Computed values

Lu8Ge3VO20 (P1) / r²SCAN (remark: the magnetic order is undecided) / largest atomic moment 0.70 μB / magnetisation 0.03 T / lead of parallel spins over the best other order 0.0 meV per magnetic atom
Ti5Pd (P4/mmm) / r2SCAN+rVV10 / largest atomic moment 1.06 μB / magnetisation 0.00 T / size of the spin polarisation at Fermi level 0.00 % / lead of parallel spins over the best other order -53 meV per magnetic atom
Dy2FeSbO7 (Imma) / r2SCAN+U (remark: 4f moments left out) / largest atomic moment 4.02 μB / magnetisation 0.00 T / lead of parallel spins over the best other order -59 meV per magnetic atom
Mn13Si3 (P4mm) / r²SCAN (remark: the magnetic order is undecided) / largest atomic moment 3.63 μB / magnetisation 0.00 T / size of the spin polarisation at Fermi level 0.00 %
CrTiO3(OH) (Pmc21) / r2SCAN+U / largest atomic moment 2.39 μB / magnetisation 0.00 T / lead of parallel spins over the best other order -6 meV per magnetic atom
Y11OsF36 (P1) / r²SCAN / largest atomic moment 3.16 μB / magnetisation 0.00 T / lead of parallel spins over the best other order -1 meV per magnetic atom
Ti3InB (Pm-3m) / r²SCAN / largest atomic moment 0.20 μB / magnetisation 0.00 T / size of the spin polarisation at Fermi level 0.00 % / lead of parallel spins over the best other order -7 meV per magnetic atom
Sr5Sb3 (P63/mcm) / r2SCAN+rVV10 / largest atomic moment 0.06 μB / magnetisation 0.04 T / size of the spin polarisation at Fermi level 13 %
CdCo7B16O32 (C2) / r2SCANh (remark: the magnetic order is undecided) / largest atomic moment 2.64 μB / magnetisation 0.08 T / lead of parallel spins over the best other order -5 meV per magnetic atom
V2Rh5Ge (Pbam) / r²SCAN / largest atomic moment 1.17 μB / magnetisation 0.00 T / size of the spin polarisation at Fermi level 0.00 % / lead of parallel spins over the best other order -4 meV per magnetic atom
K24Ag7SbF48 (P-1) / r²SCAN (remark: the magnetic order is undecided) / largest atomic moment 0.96 μB / magnetisation 0.09 T
Dy2Fe14Al3 (R3m) / r²SCAN (remark: 4f moments left out) / largest atomic moment 2.94 μB / magnetisation 1.49 T / size of the spin polarisation at Fermi level 42 % / lead of parallel spins over the best other order 74 meV per magnetic atom
Li2NiOF2 (I4/mmm) / r2SCAN+rVV10 / largest atomic moment 1.60 μB / magnetisation 0.00 T / lead of parallel spins over the best other order -134 meV per magnetic atom
Ni5Ir (C2/m) / r²SCAN / largest atomic moment 0.91 μB / magnetisation 0.83 T / size of the spin polarisation at Fermi level 71 % / lead of parallel spins over the best other order 54 meV per magnetic atom
La31Ti (Pm-3m) / r²SCAN / largest atomic moment 2.18 μB / magnetisation 0.00 T / size of the spin polarisation at Fermi level 0.00 % / lead of parallel spins over the best other order -562 meV per magnetic atom
trirutile Ta2VO6 / r²SCAN / largest atomic moment 2.06 μB / magnetisation 0.00 T / lead of parallel spins over the best other order -16 meV per magnetic atom